Computed values

r2SCAN+SOC predicts that the GaIr₂Ti (100) surface (space group I4/mmm) (slab thickness = 6.1 Å) has a surface energy of 2.62 J/m2.

HSE12s gives the (0001) surface of La2Pd6B (space group P-3m1) (10.6 Å film) (remark: doubtful: it includes the strain energy of another functional's geometry) a surface energy of 0.80 J/m2.

PBEsol gives the Cs₂PoCl₂Br₄ (101) surface (space group I4/mmm) (slab thickness = 12.5 Å) a surface energy of 0.05 J/m2.

PET-OMAD-S (machine-learned potential) gives the (100) surface of KAuTe2 (space group P4/mbm) (8.0 Å film) a surface energy of 0.13 J/m2.

HSE06 gives the (100) surface of BaRhGe3 (space group I4mm) (11.3 Å film) (remark: doubtful: it includes the strain energy of another functional's geometry) a surface energy of 0.82 J/m2.

r2SCAN+SOC gives the CdNaK₂F₆ (100) surface (space group I4/m) (slab thickness = 12.0 Å) (remark: doubtful: it includes the strain energy of another functional's geometry) a surface energy of 0.44 J/m2.

r2SCAN+SOC gives the Ga₅Zr₃ (110) surface (space group Cmcm) (slab thickness = 11.0 Å) (remark: doubtful: it includes the strain energy of another functional's geometry) a surface energy of 1.70 J/m2.

PBEsol gives the (001) surface of Y2Pt6Al (space group C2/m) (6.0 Å film) a surface energy of 1.07 J/m2.

PET-OMAD-S (machine-learned potential) predicts that the (101) surface of KTlCl4 (space group I41/a) (12.6 Å film) has a surface energy of 0.10 J/m2.

LDA predicts that the (100) surface of MgYSn2 (space group I4/mmm) (6.8 Å film) (remark: doubtful: it includes the strain energy of another functional's geometry) has a surface energy of 0.95 J/m2.

r2SCAN gives the Al₃Pd₄Hf (112̄0) surface (space group R3̄m) (slab thickness = 6.6 Å) a surface energy of 1.38 J/m2.

r2SCAN predicts that the (11-20) surface of ScPdGa (space group P-6m2) (8.7 Å film) has a surface energy of 1.63 J/m2.

HISS gives the (11-20) surface of YSc2Pd4Zn (space group R-3m) (4.6 Å film) (remark: doubtful: it includes the strain energy of another functional's geometry) a surface energy of 1.15 J/m2.

PET-OMat-S (machine-learned potential) predicts that the (110) surface of La2PdNiCu (space group P21/m) (14.1 Å film) has a surface energy of 0.97 J/m2.

MEAM (force field) gives the Ni₃Mn (100) surface (space group I4/mmm) (slab thickness = 8.8 Å) a surface energy of 1.90 J/m2.

PET-OMat-S (machine-learned potential) gives the (10-10) surface of Nb2Ni3Si (space group P63/mmc) (4.2 Å film) a surface energy of 2.27 J/m2.

HSE06 predicts that the (100) surface of LaZn3Si (space group I4mm) (6.2 Å film) (remark: doubtful: it includes the strain energy of another functional's geometry) has a surface energy of 1.23 J/m2.

HSE06 predicts that the (110) surface of MgGa5 (space group C2/m) (11.0 Å film) (remark: doubtful: it includes the strain energy of another functional's geometry) has a surface energy of 0.56 J/m2.

mBEEF predicts that the Al₄Ir₃ (0001) surface (space group R3̄m) (slab thickness = 6.7 Å) (remark: doubtful: it includes the strain energy of another functional's geometry) has a surface energy of 1.75 J/m2.

r2SCAN gives the Pb₃MgS₂Se₂ (112̄0) surface (space group R3m) (slab thickness = 4.1 Å) (remark: doubtful: it includes the strain energy of another functional's geometry) a surface energy of 0.19 J/m2.

PBEsol gives the RuCoYGe₂ (100) surface (space group I4̄m2) (slab thickness = 4.0 Å) a surface energy of 1.83 J/m2.

r2SCAN+rVV10 gives the Al₃Cu₂Co (112̄0) surface (space group P3m1) (slab thickness = 4.1 Å) (remark: doubtful: it includes the strain energy of another functional's geometry) a surface energy of 1.70 J/m2.

PBEsol gives the (110) surface of ZrSnTe4 (space group Imma) (5.6 Å film) a surface energy of 0.30 J/m2.

LDA gives the AlCu₂BS₄ (100) surface (space group I4̄) (slab thickness = 5.1 Å) (remark: doubtful: it includes the strain energy of another functional's geometry) a surface energy of 0.96 J/m2.